Computed values

When P bound to the W vacancy in tungsten silicide WSi2 (I4/mmm) (P next to 7 Si and 1 W) is calculated with r²SCAN, the shortest P-Si distance is 2.26 Å, the shortest P-W distance is 2.67 Å and the distance of P from the nearest ideal W site (a vacated one) is 0.73 Å.